Calculated properties

Be4ReN5 (space group Cc), compare: mixture by RPBE → V0 (RPBE) 8.92 Å³ per atom, formation energy computed using the RPBE functional -0.504 eV/atom
ThMoO4(TeO3) (space group P3m1) by HSE → computed minimum direct energy gap 5.39 eV
LaOs2Al2C (space group P4/mmm) by r²SCAN → ρ_calc 9.86 g/cm^3, E_coh per atom 6.17 eV/atom, density of states at the Fermi energy 0.66 per eV per atom
Ba3Ti2O7 (space group No. 42) by HSE → computed band gap Eg 3.9 eV